Calculated properties

Crystal, Symmetry, System, Functional, Remark, Result
baddeleyite (zirconium(IV) oxide), -, "O vacancy, O site, CN = 3 (Zr), d_avg = 2.09 Å, M = 0 μB (q = +2), 1 μB (q = +1)", DD-r²SCAN, the host also self-traps holes; such values missed their lab check, "E_em for hole capture at q = +1 (vertical, if radiative) 2.83 eV; vertical photoionization energy for hole emission from charge state +2 5.15 eV"
wurtzite aluminium nitride, -, "C interstitial defect, total magnetic moment 0 μB for q = +4 and 1 μB for q = +3", r2SCAN, one charge is never the lowest (negative U); the same atoms are lower as another defect; an unsure charge correction; such energies were too low in their lab check, vertical emission energy for radiative capture of an electron by the defect in charge state +4 3.11 eV; vertical photoionization energy for hole emission from charge state +4 1.79 eV
disilicon dinitride oxide (Si2N2O), #36, "N vacancy, total magnetic moment 0 μB for q = +1 and 1 μB for q = 0", HSE06, the same atoms are lower as another defect; such energies were too low in their lab check, "vertical emission energy for radiative capture of an electron by the defect in charge state +1 2.13 eV; vertical photoionization energy for electron emission from charge state 0 4.94 eV; E_em for hole capture at q = 0 (vertical, if radiative) 1.66 eV; vertical photoionization energy for hole emission from charge state +1 4.47 eV"
monoclinic HfO2, P21/c, "vanadium (V, which isn't a vacancy) on Hf's site, net spin 1 μB at charge 0 and 2 μB at charge -1", HSE06, such energies were too low in their lab check, vertical emission energy for radiative capture of an electron by the defect in charge state 0 2.06 eV; vertical photoionization energy for electron emission from charge state -1 4.31 eV
α-quartz silicon(IV) oxide, -, "P at the O position, total magnetic moment 1 μB for q = 0 and 0 μB for q = -1", HISS, such values missed their lab check, "vertical emission energy for radiative capture of an electron by the defect in charge state 0 2.23 eV; vertical photoionization energy for electron emission from charge state -1 4.28 eV; E_em for hole capture at q = -1 (vertical, if radiative) 4.69 eV; vertical photoionization energy for hole emission from charge state 0 6.75 eV"
carbon (C), #227, "F on a lattice site, total magnetic moment 1 μB for q = 0 and 2 μB for q = -1", DD-r²SCAN, may be a broken-symmetry spin state; such values missed their lab check, "vertical emission energy for radiative capture of an electron by the defect in charge state 0 1.72 eV; vertical photoionization energy for electron emission from charge state -1 1.89 eV; E_em for hole capture at q = -1 (vertical, if radiative) 3.70 eV; vertical photoionization energy for hole emission from charge state 0 3.87 eV"
diamond-cubic germanium, -, "H interstitial defect complexed with a vacancy, total magnetic moment 1 μB for q = 0 and 0 μB for q = -1", HSE06, the spin is unsure; such energies were too low in their lab check, "vertical emission energy for radiative capture of an electron by the defect in charge state 0 0.48 eV; vertical photoionization energy for electron emission from charge state -1 0.72 eV; E_em for hole capture at q = -1 (vertical, if radiative) 0.07 eV; vertical photoionization energy for hole emission from charge state 0 0.31 eV"
wurtzite gallium mononitride, #186, "W interstitial defect, net magnetization 0 μB (q = +6), 1 μB (q = +5), metastable geometry for q = +5", HSE06, the same atoms are lower as another defect; an unsure charge correction; such energies were too low in their lab check, vertical emission energy for radiative capture of an electron by the defect in charge state +6 2.19 eV; vertical photoionization energy for hole emission from charge state +6 1.02 eV
beta-gallium sesquioxide, #12, "Fe at the Ga position, Ga site, CN = 6 (O), d_avg = 2.00 Å, M = 5 μB (q = 0), 4 μB (q = -1)", DD-r²SCAN, the host also self-traps holes; this level is far from its measurements; such values missed their lab check, "E_em for hole capture at q = -1 (vertical, if radiative) 3.52 eV"
corundum (aluminum(III) oxide), -, "C interstitial defect, total magnetic moment 1 μB for q = -1 and 0 μB for q = -2", r2SCAN, such energies were too low in their lab check, "vertical emission energy for radiative capture of an electron by the defect in charge state -1 0.48 eV; vertical photoionization energy for electron emission from charge state -2 4.04 eV; E_em for hole capture at q = -2 (vertical, if radiative) 3.11 eV; vertical photoionization energy for hole emission from charge state -1 6.67 eV"
HfZrO4, Pc, "Pt on Hf's site, net spin 1 μB at charge -1 and 0 μB at charge -2, in a metastable form at charge -1", HSE06, the host also self-traps holes; such energies were too low in their lab check, "E_em for hole capture at q = -2 (vertical, if radiative) 0.96 eV; vertical photoionization energy for hole emission from charge state -1 3.35 eV"
c-elemental silicon, -, "H interstitial defect complexed with Pt on a lattice site, total magnetic moment 0 μB for q = +1 and 1 μB for q = 0", HSE06, such energies were too low in their lab check, "vertical emission energy for radiative capture of an electron by the defect in charge state +1 0.63 eV; vertical photoionization energy for electron emission from charge state 0 0.96 eV; E_em for hole capture at q = 0 (vertical, if radiative) 0.19 eV; vertical photoionization energy for hole emission from charge state +1 0.51 eV"